Simulation summary

formula & symmetry & method & remark & reaction energy for release of solid iodine [eV per I atom] \\
\hline
K2SnI6 & I4/m & r²SCAN+rVV10 & the crystal is unstable & 0.20 \\
rhombohedral Br1 I1 La1 & R3m & r²SCAN+D4 & the crystal is unstable & 2.41 \\